Simulation summary

## niobium telluride NbTe₅ (Cmcm), (010)-oriented surface
r2SCAN+D4 results
work function φ: 4.36 eV

## barium yttrium oxide Ba₅YO₆ (C2/m), (001)-oriented surface
r2SCAN results
work function φ: 2.69 eV